First-principles data

## trigonal KPuVBr6 [No. 163]
r2SCAN+U+rVV10 results
volume: 33.8 Å³ per atom

## orthorhombic CsZnPdF6 [No. 74]
r2SCAN results
volume: 16.4 Å³ per atom

## monoclinic Na3NpPu2Se6 [No. 12]
r2SCAN+rVV10 results
volume: 26.5 Å³ per atom

## monoclinic YSc2Hf [No. 12]
r2SCAN results
volume: 26.4 Å³ per atom